First-principles data

TiNb2Ru3 in P-3m1, (11-20) surface, 8.8 Å film by HSE12 (remark: doubtful: it includes the strain energy of another functional's geometry) => surface energy 2.18 J/m²
WSSe in Pm, sheet, 4 layers by LDA (remark: doubtful) => ionization potential 5.39 eV
In3Ga2AsSb4(100) surface in Imm2, t_film = 4.4 Å by HSE06 => calculated smallest direct gap 1.378 eV
Ba7Sr4Ca in P-3m1 by PBEsol => calculated band gap 0.00 eV
Rb2AgCoCl6(10-10) surface in P-3m1, t_film = 17.8 Å by PBEsol+U (remark: doubtful: it includes the strain energy of another functional's geometry) => surface energy 0.11 J/m²
Hf2ZrTiN2(010) surface in Amm2, t_film = 15.0 Å by MS-PBEl => density of states within about 0.2 eV of the Fermi level 0.677 states/eV per atom
Sc3HfSn2C2 in P3m1, (11-20) surface, 8.3 Å film by r²SCAN => density of states within about 0.2 eV of the Fermi level 0.368 states/eV per atom
Ag3PO3 in R3c by r²SCAN => density 7.023 g/cm³, mean distance to the nearest neighbour 1.930 Å, lattice constant a 8.004 Å, lattice constant c 10.29 Å, mean distance from P to its 3 nearest neighbours 1.561 Å